Simulation summary

According to r²SCAN, MnMoV6 (#123) has a CIELAB a* − b* of -6.5.